compound & case & theory & remark & total electron impact ionisation cross-section at 100 eV [Å²] & total electron impact ionisation cross-section at 200 eV [Å²] & total electron impact ionisation cross-section at 500 eV [Å²] & total electron impact ionisation cross-section at 1000 eV [Å²] \\
\hline
gaseous CH2FI & name: fluoroiodomethane & binary-encounter-Bethe (BEB) theory on G0W0 levels//ωB97X-D3(BJ) & not checked against measurements & 8.52 & 6.70 & 3.93 & 2.39 \\